Computed values

aluminum antimonide in F-43m, no. 216, (111) coherent twin boundary, twin related by rotation about the plane normal, not by reflection by r²SCAN with an RPA correction (remark: not checked against measurements) -> fault energy per unit area 12.8 mJ/m²